Calculated properties

Sc3CoIn (space group P63/mmc), (10-10) surface, 17.7 Å film by r²SCAN -> surface energy 0.99 J/m2
Mg3Ru (space group I4/mmm), (100) surface, 8.2 Å film by PBEsol -> surface energy 1.11 J/m2
SrLi₂AsH (100) (space group Cmcm), 4.2 Å thick by HSE06 -> surface energy 0.67 J/m2
Ni₄Pt₅ (110) (space group I4/mmm), 22.7 Å thick by r²SCAN -> surface energy 1.99 J/m2
NbTa₂VC₄ (11-20) (space group R-3m), 4.6 Å thick by r²SCAN+SOC (remark: doubtful: it includes the strain energy of another functional's geometry) -> surface energy 3.47 J/m2
Hf6CN5 (space group Cmmm), (010) surface, 6.8 Å film by PBEsol -> surface energy 1.55 J/m2
CuAg₄ (110) (space group I4/m), 13.4 Å thick by MEAM (force field) -> surface energy 1.01 J/m2
Cd4ZnS4Se (space group Imm2), (010) surface, 4.1 Å film by HSE06 -> surface energy 0.31 J/m2
Na2PdH4 (space group I4/mmm), (101) surface, 12.3 Å film by r²SCAN -> surface energy 0.22 J/m2
YSrSe₂F (101) (space group P4/nmm), 7.8 Å thick by PBEsol -> surface energy 0.59 J/m2
Ti₂NbC₃ (10-10) (space group P-3m1), 8.0 Å thick by PET-OMAD-S (machine-learned potential) -> surface energy 3.96 J/m2
Hf2MoZn2 (space group Cmmm), (100) surface, 7.3 Å film by r²SCAN+SOC (remark: doubtful: it includes the strain energy of another functional's geometry) -> surface energy 2.03 J/m2